Computed values

At the DFT-LDA level, CsCl-type caesium bromide (Pm-3m, no. 221) shows a bulk modulus of 21 GPa. When CsBr (Pm-3m) is measured, the bulk modulus is 15.8 GPa (single crystal, 286 K, from single-crystal elastic constants).